compound, case, theory, result
the second transition state in the aqueous cleavage of the Al-O bond of AlCl2(H2O)-OAl(OH)2(H2O) (a cluster model of Al2O3) by F⁻, "3 further explicit waters, etchant at 1 mol/L, a path on which the metal first binds the new group; at this point: Al-O breaks", B3LYP-D4/C-PCM, Al-O distance (bond to the leaving group) 2.723 Å; magnitude of the imaginary frequency 89 cm-1
transition state of the gas-phase protolysis Al(CH3CH(CH3)O)(CH3)2 + CH3OH → Al(CH3O)(CH3)2 + CH3CH(CH3)OH, singlet path, ωB97X-D3(BJ), Al-O distance (breaking bond) 1.87 Å; Al-O Mayer bond order (breaking bond) 0.67; H-O distance (breaking bond) 1.22 Å; H-O Mayer bond order (breaking bond) 0.47; Al-O distance (forming bond) 1.88 Å; Al-O Mayer bond order (forming bond) 0.65